Calculated properties

HfCl4 adsorbed on a full inhibitor layer of 3-hexyne (bound by hexyne + H* → C6H11*; 2.7 per nm²), less one molecule per cell, on non-crystalline TiO2 with 4.1 surface OH groups per square nanometer (1.46 nm² supercell) was studied in transition-state theory on optB88-vdW//r²SCAN+rVV10 (remark: not checked against measurements; one patch of a glass that a learned potential made; with estimated vibrations), where its Arrhenius activation energy of molecular desorption at 250 °C equals 2.17 eV, its lg(k_des/s⁻¹), molecular desorption, T = 150 °C equals -9.0, its lg(k_des/s⁻¹), molecular desorption, T = 250 °C equals -4.1 and its lg(k_des/s⁻¹), molecular desorption, T = 350 °C equals -0.7.

Within harmonic transition-state theory on rev-vdW-DF2, the Ti(NH2)F3* + H* → Ti(NH2)F2* + HF* step on the (100) surface of TiN with mixed N/Ti termination (remark: this method missed its lab check on barriers; freeing the products takes more than this barrier; a reactant or product has no intact minimum) is found to have a base-10 logarithm of the per-site forward rate constant in s⁻¹ at 200 °C and unit coverages of -10.2, a base-10 logarithm of the per-site forward rate constant in s⁻¹ at 300 °C and unit coverages of -6.0 and a base-10 logarithm of the per-site forward rate constant in s⁻¹ at 400 °C and unit coverages of -3.0.

wz-Al0.67Sc0.33N alloyed with P at an anion fraction of 4.17% (zero stress, one Al32Sc16P2N46 special quasirandom structure (SQS)) was studied in DFT (PBEsol) (remark: the same calculation in r2SCAN+rVV10 missed its lab check), where its high-frequency dielectric constant perpendicular to the c axis equals 5.64 and its high-frequency dielectric constant parallel to the c axis equals 6.11.

The reaction Si-O + HCl → Si-Cl + H-O of one molecule with one Si-O bond in methyl-terminated OSG (SiCOH) with Me/Si ≈ 0.67 (Si27C18O45H54 cell) (at a typical Si–O–Si linkage of 150°, breaking bond 1.62 Å, target Si bonded to 3 O and 1 C, leaving O to 2 Si) was studied in r²SCAN+rVV10 (remark: not checked against measurements; the glass is a bond-switching model), where its initial-state energy (molecule next to the bond) referenced to the free gas and the bare glass equals -0.40 eV.